First-principles data

cubic tin hafnium niobium oxide (Sn₂HfNbO₆) [Fm3̄m, No. 225] was studied in r2SCAN, where its electronic DOS in a window of about ±0.2 eV centered on the Fermi energy equals 0.440 states/eV per atom.

Within WC, rhombohedral bismuth ruthenium oxide (BiRuO₃) [R3c, No. 161] (+1.5% uniaxial strain along [0001]) is found to have an electronic DOS in a window of about ±0.2 eV centered on the Fermi energy of 0.720 states/eV per atom.

Within PBE, a freestanding sheet of NbMoS₃Se (+1.5% uniaxial strain along a shortest lattice vector, other dimensions held) is found to have an electronic DOS in a window of about ±0.2 eV centered on the Fermi energy of 0.451 states/eV per atom, an energy relative to the unstrained structure of 2.406 meV/atom and a uniaxial stress as force per unit width (positive for tension) of 1.585 N/m.

Within WC, cubic Cu-Au-Sn compound Cu₂AuSn [Fm3̄m, No. 225] is found to have an electronic DOS in a window of about ±0.2 eV centered on the Fermi energy of 0.264 states/eV per atom and a ⟨v_F⟩ of 10.80 10⁵ m/s.